PBEsol ΔSCF on r²SCAN geometries run on zinc blende gallium arsenide (F4̄3m, No. 216), Ga-site Ru, charge +1, atom: Ga with 4 As at 2.45 to 2.50 Å, 4.0 Å from the defect (remark: such values missed their lab check, which had only other elements; one k-point can split like atoms by about 0.3 eV) finished: ΔBE(Ga 2p) vs. defect-free bulk = 0.12 eV
r²SCAN+rVV10//rev-vdW-DF2 run on the reaction Ir(CH3C(O)CC(CH3)O)(acac)2* → Ir(acac)2* + CH3C(O)CC(CH3)O* on Ir(211), acac: acetylacetonate (remark: this method puts whole depositions too far uphill) finished: ΔE of reaction with adsorbates at infinite separation = -2.28 eV
B2GP-PLYP-D3(BJ)//ωB97X-D3(BJ) run on gaseous AsOCl3, name: trichlorooxoarsenic (remark: not checked against measurements) finished: first vertical ionization energy = 11.45 eV, adiabatic IP = 10.70 eV, vertical EA = 1.40 eV, EA_adiab = 2.82 eV, vertical detachment energy (VDE) of the anion = 4.08 eV
transition-state theory on rev-vdW-DF2//r²SCAN+rVV10 run on a-SiO₂ surface with OH coverage of 4.1 nm⁻², etch step (*O)2SiF2 + H(g) → (*O)SiF2• + *OH (H• breaking the Si-O back bond, from the O side; once the site has reacted with 1 HF), Si–F = 1.57/1.58 Å and Si–O = 1.60/1.61 Å for one Si of the site before scission of its 1.61 Å bond, 1.45 nm² supercell (remark: r2SCAN+rVV10 missed its lab check on barriers; a lower path may exist; one patch of a glass that a learned potential made; one site of one small amorphous model; semilocal DFT tends to lower or remove radicals' barriers; the surface is metastable, as it has a lower form) finished: log10 reaction rate (s⁻¹ per free site, from gas, 1 Torr, 25 °C) = -15.3, log10 reaction rate (s⁻¹ per free site, from gas, 1 Torr, 250 °C) = -6.6, log10 reaction rate (s⁻¹ per free site, from gas, 1 Torr, 600 °C) = -1.9